{"compound": "an O vacancy holding one H in amorphous In-Zn oxide (In:Zn = 5:1)", "system": "charge +1, with H bonded to In at 1.84 Å, In at 2.03 Å, and 2.88 Å from the nearest O", "method": "r2SCAN", "remark": "a learned potential made the glass; this method's wavenumbers just missed their lab check", "highest harmonic wavenumber of H [cm-1]": 1409, "Bader charge of H [e]": -0.43}
{"compound": "O vacancy occupied by a single H atom in amorphous In-Ga-Zn-O (In:Ga:Zn = 3:2:1)", "system": "charge +1, with H bonded to Ga at 1.66 Å, Zn at 1.96 Å, In at 2.43 Å, and 2.54 Å from the nearest O", "method": "r2SCAN", "remark": "a learned potential made the glass; this method's wavenumbers just missed their lab check", "highest harmonic wavenumber of H [cm-1]": 1511, "Bader charge of H [e]": -0.49}
{"compound": "O vacancy occupied by a single H atom in a-InGaZnO4", "system": "q = -1, H–Ga = 1.59 Å, H–Zn = 1.88 Å, nearest O at 2.59 Å from H", "method": "r2SCAN", "remark": "a learned potential made the glass; this method's wavenumbers just missed their lab check", "highest harmonic wavenumber of H [cm-1]": 1807, "Bader charge of H [e]": -0.45}
{"compound": "O vacancy holding one H in amorphous In-Ga oxide (In:Ga = 1:5)", "system": "H attached to Ga at a distance of 1.57 Å, q = -1, no O closer to H than the one at 2.74 Å", "method": "r2SCAN", "remark": "a learned potential made the glass; this method's wavenumbers just missed their lab check", "highest harmonic wavenumber of H [cm-1]": 1838, "Bader charge of H [e]": -0.44}
{"compound": "O vacancy holding one H in amorphous Ga-Zn oxide (Ga:Zn = 1:2)", "system": "H attached to Zn at a distance of 1.56 Å, q = -1, no O closer to H than the one at 2.56 Å", "method": "r2SCAN", "remark": "a learned potential made the glass; this method's wavenumbers just missed their lab check", "highest harmonic wavenumber of H [cm-1]": 1718, "Bader charge of H [e]": -0.42}
{"compound": "H interstitial in amorphous In-Ga-Zn-O (In:Ga:Zn = 1:2:1)", "system": "q = -1, H–Ga = 1.63 Å, H–In = 2.02 Å, nearest O at 2.73 Å from H", "method": "r2SCAN", "remark": "a learned potential made the glass; this method's wavenumbers just missed their lab check", "highest harmonic wavenumber of H [cm-1]": 1753, "Bader charge of H [e]": -0.47}
{"compound": "an O vacancy holding one H in amorphous In-Zn oxide (In:Zn = 1:2)", "system": "charge +1, with H bonded to Zn at 1.69 Å, In at 2.05 Å, and 2.74 Å from the nearest O", "method": "r2SCAN", "remark": "a learned potential made the glass; this method's wavenumbers just missed their lab check", "highest harmonic wavenumber of H [cm-1]": 1385, "Bader charge of H [e]": -0.48}
{"compound": "interstitial H in amorphous Ga-Zn oxide (Ga:Zn = 5:1)", "system": "charge -1, with H bonded to Ga at 1.61 Å, Zn at 1.68 Å, and 2.42 Å from the nearest O", "method": "r2SCAN", "remark": "a learned potential made the glass; this method's wavenumbers just missed their lab check", "highest harmonic wavenumber of H [cm-1]": 1792, "Bader charge of H [e]": -0.41}
{"compound": "O vacancy occupied by a single H atom in amorphous In-Ga-Zn-O (In:Ga:Zn = 4:1:1)", "system": "H attached to In at a distance of 1.75 Å, q = -1, no O closer to H than the one at 2.56 Å", "method": "r2SCAN", "remark": "a learned potential made the glass; this method's wavenumbers just missed their lab check", "highest harmonic wavenumber of H [cm-1]": 1665, "Bader charge of H [e]": -0.40}
{"compound": "interstitial H in amorphous In-Ga-Zn oxide (In:Ga:Zn = 1:3:6)", "system": "charge -1, with H bonded to Zn at 1.71 Å, Zn at 1.76 Å, Zn at 1.93 Å, and 2.40 Å from the nearest O", "method": "r2SCAN", "remark": "a learned potential made the glass; this method's wavenumbers just missed their lab check", "highest harmonic wavenumber of H [cm-1]": 1409, "Bader charge of H [e]": -0.47}
{"compound": "interstitial H in amorphous In-Ga-Zn oxide (In:Ga:Zn = 1:1:4)", "system": "charge -1, with H bonded to In at 1.77 Å, and 2.45 Å from the nearest O", "method": "r2SCAN", "remark": "a learned potential made the glass; this method's wavenumbers just missed their lab check", "highest harmonic wavenumber of H [cm-1]": 1594, "Bader charge of H [e]": -0.41}
{"compound": "O vacancy occupied by a single H atom in amorphous In-Ga-Zn-O (In:Ga:Zn = 2:3:1)", "system": "q = +1, H–Ga = 1.60 Å, H–In = 1.89 Å, nearest O at 2.53 Å from H", "method": "r2SCAN", "remark": "a learned potential made the glass; this method's wavenumbers just missed their lab check", "highest harmonic wavenumber of H [cm-1]": 1950, "Bader charge of H [e]": -0.44}